DFT results

Formula  System  Functional  Remark  Binding energy E_b of the carbon 1s level with respect to the vacuum level of the surface without adsorbates (calibrated to one measured line) [eV]
α-cristobalite SiO₂(101) surface with 2.4 OSi(CH3)3 and 2.4 OH groups per nm²  C atom (in a molecule with no bond to the surface; bonded to 2 H, N and C) of intact adsorbed (3-aminopropyl)triethoxysilane, coverage 0.61 per nm²  r2SCAN ΔSCF on r2SCAN+rVV10 geometries  its lab check passed, but had no case like this; one of several forms of this termination  290.44